S substituting for Sc at the Σ5 (310)[001] symmetric tilt grain boundary in L12 Al3Sc, 0.95 solute atoms per nm² | r2SCAN meta-GGA (remark: not checked against measurements) | most-stable-site segregation energy, bulk Al₃Sc same-site reference, negative when bound: -1.74 eV